Simulation summary

HISS gives an O vacancy near the interface of SiO2 on relaxed Si0.25Ge0.75(001) (5.6 Å into the amorphous SiO2 from interface 2, at a site bonded to 2 Si, Fermi level at the VBM of Si0.25Ge0.75, against O2 molecules) (remark: one site in one model; not checked against measurements) a formation energy (charge 0) of 5.99 eV.
RPBE predicts that dititanium nitride (P42/mnm) (anti-rutile-type structure, in tension along [100], other stresses relaxed) (remark: the same calculation in r2SCAN missed its lab check) has an ideal tensile strength (first peak of the true stress) of 25.5 GPa.
LC-ωPBE-D3(BJ)/SMD//B3LYP-D4 predicts that the attack of NH2O⁻ on Si(OH)2F-CH2SiH3 (a cluster representing SiC or SiCO) with Si–C cleavage in water (microsolvated by 3 extra waters, 1 mol/L etchant, associative route, not the most favorable path found) (remark: this method missed its lab check) has a Gibbs energy barrier at 25 °C (largest rise from the reactants or any minimum reached first) of 155.7 kJ/mol.
DD-RSH-CAM predicts that B at the Pb position in B1 lead monosulfide (remark: this method missed its lab check) has a highest stable charge of 1 e and a lowest stable charge of 0.00 e.